Simulation summary

ordered AgIn₀.₅Ga₀.₅SeTe(100) surface [C2, #5], 15.6 Å film
functional: r2SCAN+D4
electron affinity: 5.02 eV